Calculated properties

## ruthenium monoaluminide (space group Pm-3m), solute Be atoms, chemical potentials bounded by the elemental phases or spontaneous vacancy formation, competing compounds not considered
RPBE on r2SCAN geometries results
remark: the same calculation in r2SCAN missed its lab check; this route is in doubt
equilibrium activation energy of diffusion by Ru vacancies, from its most stable site (Ru-rich): 4.33 eV
equilibrium activation energy of diffusion by Al vacancies, from its most stable site (Ru-rich): 5.02 eV
equilibrium activation energy of diffusion by Ru vacancies, from its most stable site (Al-rich): 2.28 eV
equilibrium activation energy of diffusion by Al vacancies, from its most stable site (Al-rich): 8.05 eV

## ruthenium monosilicide (space group Pm-3m), solute Pt atoms, chemical potentials bounded by the elemental phases or spontaneous vacancy formation, competing compounds not considered
optB86b-vdW on r2SCAN geometries results
remark: the same calculation in r2SCAN missed its lab check; may not be converged with the cell's size; this route is in doubt
equilibrium activation energy of diffusion by Ru vacancies, from its most stable site (Ru-rich): 4.74 eV
equilibrium activation energy of diffusion by Ru vacancies, from its most stable site (Si-rich): 4.14 eV